DFT results

1. gas-phase reaction Ir(MeCp)(CO)2 → Ir(CO)2 + MeCp: ωB97M(2)//PBE0-D3(BJ) (remark: not checked against measurements; far from the other functionals; spin-orbit coupling is treated only roughly) bond dissociation enthalpy at 298 K 426.5 kJ/mol
2. cyclo[C(CH)CHCHCHCH]* + O* → cyclo[C(C)CHCHCHCH]* + OH* on Ir(211): rev-vdW-DF2 (remark: not checked against measurements) reaction energy (each species adsorbed separately) -0.22 eV
3. substitutional F on the O site in amorphous In-Zn-O (In:Zn = 2:1), at an O site with original Zn–O bonds of 2.07 and 2.10 Å and In–O bonds of 2.17 and 2.32 Å: HSE (remark: a learned potential made the glass; not checked against measurements; one site in one model; in a larger cell the conduction band may take its electrons; includes a lasting rearrangement of the glass) transition level below conduction band (+1/-1) -1.54 eV
4. gas-phase reaction Mo((CH3)3CN)2(N(CH3)2)2 → MoH((CH3)3CN)2(N(CH3)2) + CH3NCH2: rev-vdW-DF2//PBE0-D3(BJ) (remark: the same calculation in ωB97M-V missed its lab check on main-group barriers) activation enthalpy at 298 K (one step) 180.3 kJ/mol
5. gas-phase dissociative electron attachment e⁻ + SnCl3(OPh) → SnCl3 + OPh⁻: PBE0-D3(BJ)//ωB97X-D3(BJ) (remark: not checked against measurements) thermochemical threshold energy at 0 K 0.01 eV
6. a-SiC:H with 42 at.% H (modeled as Si₄₀C₄₄H₆₀), reaction Si-CH3 + H2O → Si-OH + CH4 of one molecule with one Si-CH3 bond, at one 1.89 Å bond picked as typical, with the attacked Si bonded to 4 C, and the leaving C to 3 H and 1 Si at angles of 104°, 109° and 122° to the bond, at the transition state: r2SCAN+rVV10 (remark: the glass is a bond-switching model) imaginary wavenumber with the rest of the glass held still 899 cm-1, distance from the attacked Si to the leaving C 2.34 Å, distance from the attacked Si to the molecule's O 1.98 Å, distance from the molecule's O to the transferred H 1.12 Å, distance from the leaving C to the transferred H 1.42 Å
7. substitutional N on the O site in amorphous Ga-Zn-O (Ga:Zn = 1:2), O site originally coordinated by four Zn atoms at 1.90, 1.92, 1.95 and 2.04 Å: HSE06 (relaxed in HSE06) (remark: a learned potential made the glass; not checked against measurements, and a related check on crystals missed; one site in one model) reaction energy of filling the O vacancy (negative if favourable) (from ½N2, charge 0 when empty and -1 when filled, Fermi level at the conduction band minimum) 0.42 eV, reaction energy of filling the O vacancy (negative if favourable) (from ½N2, charge +2 when empty and -1 when filled, Fermi level at the conduction band minimum) -0.39 eV
8. (100) silicon with a 2×1 dimer reconstruction and every dimer atom singly Cl-terminated, etch step (*Si)2(*SiCl)Si• + CH2F2(g) → (*Si)2(*SiCl)SiF + CH2F(g) (the dangling bond taking F from CH2F2), periodic slab with a lateral area of 1.18 nm²: r2SCAN+rVV10 (remark: not checked against measurements) adsorption energy before reaction (negative if bound) -0.21 eV, reaction energy (from the separated reactants to the separated products) -0.61 eV, reaction energy (from the separated reactants to the adsorbed products, before desorption) -0.75 eV, desorption energy of the gaseous product 0.14 eV
9. amorphous SiO₂ surface with OH at an areal density of 4.1 nm⁻², C atom (in a molecule with no bond to the surface; bonded to H and 2 C) of intact adsorbed acetylacetone (enol), θ = 0.69 nm⁻²: r2SCAN on r2SCAN+rVV10 geometries (remark: one small patch, and a learned potential made the glass; the surface is metastable, as it has a lower form) Bader charge of C (ground state) 0.16 e, Bader charge of C (with the core hole, counting its charge) -1.28 e, adsorbate's gain of Bader electrons with the core hole (which overstates the charge transfer) 0.07
10. the gas-phase reaction Sn(OiPr)4 + HF → SnF(OiPr)3 + iPrOH: transition-state theory on ωB97M(2)//PBE0-D3(BJ) (remark: not checked against measurements; the saddle lies below the separated products; the reactants first form a complex; the barrier from the reactants' complex may be much higher) log10 of the rate per molecule in s⁻¹ under 100 Pa of the co-reactant (200 °C) 6.0, log10 of the rate per molecule in s⁻¹ under 100 Pa of the co-reactant (300 °C) 5.5, log10 of the rate per molecule in s⁻¹ under 100 Pa of the co-reactant (400 °C) 5.1
11. interstitial H at the coincidence interface of NiAl(110) with Ru(0001), one solute atom per 0.93 nm², matched at 8:15 surface cells, rotated by 30°, Ru strained by -0.2% and -2.2%: r²SCAN (remark: not checked against measurements; an idealized interface, with no sites tried inside the Ru; the conductor would break within itself first) free-surface segregation energy from an interstitial site in bulk NiAl (negative if bound) (solute on the NiAl fracture surface) -1.18 eV
12. bare RuAl (110) substrate, F atom (bonded to C; one of 2 alike) of intact adsorbed CF3, θ = 1.00 nm⁻²: PBEsol ΔSCF on r2SCAN+rVV10 geometries (remark: not checked against measurements; at best metastable, as a reacted form is lower) core-level F 1s binding-energy shift (relative to F bonded to H in gaseous HF, after adding the adsorbate-free surface's work function) -3.42 eV
13. electron-induced dipolar dissociation of gaseous InClBr₂ into Cl⁻ and InBr₂⁺: CCSD(T)//ωB97X-D3(BJ) (remark: not checked against measurements) thermochemical threshold energy at 0 K 7.93 eV
14. clean Mo(110), reaction Ru(tmm)(CO)3 → C7H5O3Ru* + H* (by C-H scission; Ru(tmm)(CO)3 = tricarbonyl(trimethylenemethane)ruthenium) at a full inhibitor layer of butanal (bound by butanal → C4H7O* + ½ H2; 5.9 per nm²), less one molecule per cell,, 1.54 nm² slab cell, gas phase at 10 Pa: transition-state theory on r2SCAN+rVV10 (remark: not checked against measurements; an unconfirmed saddle; the inhibitors move aside, over an unknown barrier; with estimated vibrations) log10 of the net rate per site in s⁻¹, ignoring competing reactions (150 °C) -21.1, log10 of the net rate per site in s⁻¹, ignoring competing reactions (250 °C) -17.7, log10 of the net rate per site in s⁻¹, ignoring competing reactions (350 °C) -15.3
15. Mg (P6₃/mmc, no. 194), slip by 1/3[2-1-10] on the (0001) plane: RPBE on r2SCAN geometries (remark: not checked against measurements) unstable stacking fault energy (also relaxed sideways) 88.4 mJ/m²
16. first transition state in the aqueous oxidation of the Si-Sn bond of SiH3-SnH3 (a cluster model of SiGeSn) by H2O2, 3 further explicit waters, etchant at 1 mol/L, multistep oxidation; at this point: Si-O forms, Si-Sn breaks and H transfer: ωB97M-V/SMD//B3LYP-D4 Si-Sn Wiberg bond order (bond to the leaving group) 0.40, intrinsic atomic orbital charge on the central Si 0.84 e, intrinsic atomic orbital charge on the leaving Sn -0.01 e, Si-O Wiberg bond order (forming bond) 0.50
17. gaseous XeF⁺, singlet, cation of: xenon monofluoride: ωB97X-D3(BJ) zero-point energy 0.043 eV, harmonic wavenumber 699 cm-1
18. rutile GeO2 (P42/mnm), vacancy of Ge next to a vacancy of O, in its lowest form at each charge: HSE (remark: the supercell may bias an open shell's anisotropy; not checked against measurements) slope of the formation energy with tensile biaxial strain in the (001) plane (charge -1, Fermi level at the valence band top) -193 meV/%, slope of the formation energy with tensile strain under uniaxial stress along [100] (charge -1, Fermi level at the valence band top, minimum over orientations) -62 meV/%, slope of the formation energy with tensile strain under uniaxial stress along [100] (charge -1, Fermi level at the valence band top, maximum over orientations) -44 meV/%
19. hydrolytic cleavage of the aluminum–nitrogen bond of the AlN model compound Al(OH)₂(H₂O)-NHAl(OH)₂(H₂O) facilitated by aqueous NH₃, 3 additional explicit water molecules, 1 M etchant, hydrolysis: ωB97M-V/SMD//B3LYP-D4 (remark: this method missed its lab check; the change with temperature is unreliable; the metal has fewer neighbors than in many solids, so may react far more easily than its film; the metal may hold too few waters; ωB97M-V's barriers on metals are below measured ones; forms with a further bridge, which can be much lower, were left out) Gibbs energy barrier at 80 °C (largest rise from the reactants or any minimum reached first) 53.2 kJ/mol, log10 of the Eyring rate per bond in s⁻¹ (80 °C, 1 mol/L of etchant) 5.0
20. TiN(111) terminated by a full O overlayer where the next N plane would sit, with one H per three O, tricarbonyl(1,3-cyclohexadiene)ruthenium adsorbed, lateral cell area: 0.93 nm²: RPBE//r2SCAN+rVV10 (remark: not checked against measurements) molecular adsorption energy (negative if bound) 0.25 eV
21. (001) silicon with a Si₄O₅N₂ overlayer, Si dangling bond (backed by three Si, a centre of the Pb family) near the interface, 0.9 Å into the Si from interface 1, total charge 0, reaction: Si-H + HF → Si-F + H2: r2SCAN+rVV10 (remark: one path at one site in one model; not checked against measurements) reverse barrier 1.94 eV
22. low-density a-InGaZnO₄ model with ρ = 5.53 g·cm⁻³, In atom (bonded to 6 O; 3.60 Å from the defect) at an O vacancy holding two H (charge 0; as two H on metals; the missing O was bonded to 3 In and 1 Ga; nearest metals Ga at 1.9 Å, In at 2.3 Å, In at 2.4 Å, In at 2.8 Å and In at 3.6 Å): r²SCAN (remark: not checked against measurements; a learned potential made the glass; includes a lasting rearrangement of the glass; with the core hole its sign may differ) initial-state In 1s binding-energy shift (relative to its element's mean in the defect-free film) -0.02 eV, initial-state In 1s binding-energy shift (relative to the same atom without the defect) 0.09 eV
23. sphalerite-type GaN with B occupying 6.25% of the cation sublattice, zero external stress, random alloy modelled by one Ga₄₅B₃N₄₈ SQS: LDA (remark: not checked against measurements) energy relative to the wurtzite phase 9.7 meV per formula unit
24. solid Ti(C11H19O4)2(NEt2)2 (C11H19O4 has SMILES CC(C)(C)OC(=O)C=C([O-])OC(C)(C)C), molecular crystal, space group P-1, 4 formula units per primitive cell, an ordered model of a disordered crystal: rev-vdW-DF2 (remark: this method missed its lab check on differences between like compounds; this functional's sublimation energies depend on the pseudopotentials) static sublimation energy (no vibrations) 158.9 kJ/mol, sublimation enthalpy at 298 K (estimated as the static energy minus 2RT) 154.0 kJ/mol, energy to separate the crystal into unrelaxed molecules 171.1 kJ/mol, energy change of a free molecule on relaxing from its shape in the crystal -12.1 kJ/mol
25. amorphous Si3N4 with 4.3 NH2 and 4.3 NH per nm², reaction C6H5S* + H2 → PhSH + H* at a full inhibitor layer of benzenethiol (bound by PhSH + NH2* → C6H5S* + NH3; 3.4 per nm²), 1.16 nm² cell: ωB97M-V//r2SCAN+rVV10 (remark: r2SCAN+rVV10 missed its lab check on layers' densities and losses; its edge-sharing tetrahedra may be unusually reactive; one patch of a glass that a learned potential made; the slab has a lower form) activation barrier (from the adsorbed state) 2.50 eV, transition-state energy (relative to the separated reactants) 2.42 eV, reaction energy (from the separated reactants to the adsorbed products) 0.27 eV, reaction energy (from the separated reactants to the separated products) 1.15 eV, desorption energy of the gaseous product 0.89 eV
26. romarchite (SnO), N_{O}, charge -1, atom: Sn with 1 N at 2.17 Å and 3 O at 2.27 to 2.28 Å, 2.2 Å from the defect: PBEsol ΔSCF on r2SCAN geometries (remark: such values missed their lab check, which had only other elements) core-level Sn 3d binding-energy shift (relative to the perfect crystal) -0.49 eV
27. one Ni atom on free-standing monolayer InSe with one Se vacancy in the upper face: HSE06+rVV10 on r2SCAN+rVV10 geometries (remark: not checked against measurements) barrier to pass through the sheet from its deepest site 2.23 eV
28. cubic diamond (C), Cl_{C}, defect density 1e20 cm-3, -1 charge state, 2 unpaired spins, electron-phonon scattering not included: HSE06 (partly with r2SCAN force constants) + T-matrix and Boltzmann transport (remark: the same calculation in r2SCAN missed its lab check on dopants that give free carriers; leaves out scattering by the defect's spin or reorientation; from a small supercell, whose images affect the defect strongly) mean phonon-defect scattering rate from the force-constant change alone (4 THz) 0.43 ns⁻¹, mean phonon-defect scattering rate from the force-constant change alone (6 THz) 2.5 ns⁻¹, mean phonon-defect scattering rate from the force-constant change alone (8 THz) 10 ns⁻¹, mean phonon-defect scattering rate from the force-constant change alone (12 THz) 150 ns⁻¹, mean phonon-defect scattering rate from the force-constant change alone (16 THz) 190 ns⁻¹, mean phonon-defect scattering rate from the force-constant change alone (24 THz) 140 ns⁻¹
29. isolated S⁰–Tc⁰ atom pair, lowest-lying state found, measured from the free-atom dissociation limit: scalar-relativistic ωB97M-V (remark: not checked against measurements) interaction energy (2 Å apart) -3.890 eV
30. Zr in place of one Ru atom in the top plane of the Ru(0001) surface: RPBE on rescaled rev-vdW-DF2 geometries (remark: the same calculation in rev-vdW-DF2 missed its lab check on pure metals) substitution energy (Zr taken from solid Zr, Ru returned to solid Ru) -1.43 eV, segregation energy (from the like site 4.2 Å deep, negative if this site is favored) -1.21 eV
31. ZrO₂ with the monoclinic P21/c structure, Ag acceptors on 6.25% of the cation sublattice, O-site vacancies (4.69%) providing charge compensation, zero external stress, random alloy modelled by one Zr₃₀Ag₂O₆₁ SQS: r2SCAN+rVV10 density 5.789 g/cm³, effective polar phonon frequency 346 cm-1
32. B-Ta₂O₅ (C2/c, no. 15), Ir_{Ta}, each chemical potential set to the energy per atom of the pure element: r2SCAN with HSE06 band edges (remark: not checked against measurements) formation energy with Fermi level in mid gap 9.02 eV, most stable charge with Fermi level in mid gap -1 e